Simulation summary

r2SCAN+rVV10 gives the reaction Hf* + 4 F* + 2 Hacac(g) → Hf vacancy + HfF2(acac)2(g) + 2 HF(g) at a top Hf atom (originally bonded to 6 F; already out on the surface, 6.3 Å from its lattice site) on F-covered monoclinic HfO2(-111), 18.3 F atoms/nm² (rebuilt surface, 1.31 nm² simulation cell) (remark: this method missed its lab check on which materials etch; the surface has many rebuilt forms, and lower ones may exist; the surface is metastable, as it has a lower form) a total reaction energy per atom removed of 2.02 eV.

ωB97M-V//r2SCAN+rVV10 gives the reaction Zr* + 4 F* + 2 Hacnac(g) → Zr vacancy + ZrF2(acnac)2(g) + 2 HF(g) (acnac = 4-iminopent-2-en-2-olate) at a top Zr atom (originally bonded to 6 F) on β-ZrF4(100) slab (1.54 nm² surface cell) (remark: r2SCAN+rVV10 missed its lab check on which materials etch) a total reaction energy per atom removed of 3.30 eV.

ωB97M-V//r2SCAN+rVV10 gives the reaction Sn* + 4 F* + 2 Hacnac(g) → Sn vacancy + SnF2(acnac)2(g) + 2 HF(g) (acnac = 4-iminopent-2-en-2-olate) at a top Sn atom (originally bonded to 6 F) on SnF4(001) (1.65 nm² surface cell) (remark: r2SCAN+rVV10 missed its lab check on which materials etch) a total reaction energy per atom removed of 3.18 eV.

HSE06-D3(BJ)//r2SCAN+rVV10 predicts that the reaction Zr* + 4 F* + 4 HI(g) → Zr vacancy + ZrI4(g) + 4 HF(g) at a top Zr atom (originally bonded to 6 F) on β-ZrF4(-111) slab (1.80 nm² surface cell) (remark: r2SCAN+rVV10 missed its lab check on which materials etch) has a total reaction energy per atom removed of 3.16 eV.